DFT results

| formula | case | functional | remark | ΔE of dissociation at 0 K [eV] |
|---|---|---|---|---|
| gas-phase dissociation HfCl4(NHMe2)⁺ (in loosely held pieces) → HfCl4 + HNMe2⁺ | - | ωB97M-V//ωB97X-D3(BJ) | not checked against measurements | 0.37 |
| dissociation of gaseous HOBr⁺ into OH and Br⁺ | - | ωB97M-V//ωB97X-D3(BJ) | not checked against measurements | 3.27 |
| gas-phase NH2 elimination from Te(NH2)2⁻ yielding Te(NH2)⁻ | - | ωB97M-V//ωB97X-D3(BJ) | not checked against measurements | 0.91 |
| the gas-phase dissociation NMe⁺ (rearranged) → N + CH3⁺ | - | ωB97M-V//ωB97X-D3(BJ) | not checked against measurements | 5.41 |
| the gas-phase dissociation TiCp(OH)2⁻ → TiCp(OH) + OH⁻ | - | ωB97M-V//ωB97X-D3(BJ) | not checked against measurements; a ground state's spin is unsure | 3.12 |
| gas-phase dissociation Me-amd⁻ → CH3NC(CH3)N + CH3⁻ | parent molecule: the neutral radical of the N,N'-dimethylacetamidinato ligand | ωB97M-V//ωB97X-D3(BJ) | not checked against measurements | 4.79 |
| gas-phase dissociation Mo(NtBu)2Cl⁻ → Mo(NtBu)2⁻ + Cl | - | ωB97M-V//ωB97X-D3(BJ) | not checked against measurements | 5.11 |
| gas-phase cleavage of Bi(NH2)3⁺ into Bi(NH2)2 and NH2 with charge retention on NH2 | - | ωB97M-V//ωB97X-D3(BJ) | not checked against measurements | 5.46 |
| gas-phase dissociation Me2O⁺ → CH2OMe⁺ + H | parent molecule: dimethyl ether | ωB97M-V//ωB97X-D3(BJ) | not checked against measurements | 1.25 |
| gas-phase dissociation MgH(tBu)⁺ → Mg(tBu)⁺ + H | - | ωB97M-V//ωB97X-D3(BJ) | not checked against measurements | 1.88 |
| gas-phase dissociation Hhfac⁻ → CF3CCHC(O)CF3⁻ + OH | parent molecule: hexafluoroacetylacetone (enol) | ωB97M-V//ωB97X-D3(BJ) | not checked against measurements | 3.77 |
| fragmentation of gaseous PH2(NCO)⁺ to PH(NCO)⁺ and a neutral H atom | - | ωB97M-V//ωB97X-D3(BJ) | not checked against measurements | 2.36 |
| gas-phase dissociation PGMEA⁻ (in loosely held pieces) → CH3CHOC(O)CH3⁻ + CH2OMe | parent molecule: 1-methoxy-2-propyl acetate | ωB97M-V//ωB97X-D3(BJ) | not checked against measurements; the ion is at best metastable | 2.96 |
| the gas-phase dissociation HfF4(CO)⁻ → HfF3(CO) + F⁻ | - | ωB97M-V//ωB97X-D3(BJ) | not checked against measurements | 4.39 |
| dissociation of gaseous MoCl4I⁺ into MoCl3I and Cl⁺ | - | ωB97M-V//ωB97X-D3(BJ) | not checked against measurements; unsure, as CCSD(T) disagrees; a ground state's spin is unsure | 5.49 |
| gas-phase dissociation MeC≡CMe⁺ → CH3CCCH2 + H⁺ | parent molecule: 2-butyne | ωB97M-V//ωB97X-D3(BJ) | not checked against measurements | 8.04 |
| the gas-phase dissociation TaHCl4⁺ → TaCl4⁺ + H | - | ωB97M-V//ωB97X-D3(BJ) | not checked against measurements | -0.04 |
| gas-phase dissociation SnMe(OMe)⁻ → SnMe⁻ + OCH3 | - | ωB97M-V//ωB97X-D3(BJ) | not checked against measurements | 3.14 |
| the gas-phase dissociation ZrS⁻ → Zr + S⁻ | - | ωB97M-V//ωB97X-D3(BJ) | not checked against measurements; an atom's spin-orbit lowering may be too small | 4.73 |
| the gas-phase dissociation Ga(EtCp)⁺ → Ga + EtCp⁺ | - | ωB97M-V//ωB97X-D3(BJ) | not checked against measurements; a ground state's spin is unsure | 3.64 |
| the gas-phase dissociation YEtCl2⁻ (rearranged) → YCl2 + C2H5⁻ | - | ωB97M-V//ωB97X-D3(BJ) | not checked against measurements | 4.04 |
| the gas-phase dissociation RuF(CO)4⁻ → Ru(CO)4 + F⁻ | - | ωB97M-V//ωB97X-D3(BJ) | not checked against measurements | 2.74 |
| the gas-phase dissociation Ru(NMe2)⁺ → Ru + NMe2⁺ | - | ωB97M-V//ωB97X-D3(BJ) | not checked against measurements; a ground state's spin is unsure; an atom's spin-orbit lowering may be too small; the ion is taken intact, though it has a lower isomer | 4.40 |
| fragmentation of gaseous RhCl(PF3)2⁺ to Rh(PF3)2⁺ and a neutral Cl atom | - | ωB97M-V//ωB97X-D3(BJ) | not checked against measurements | 2.27 |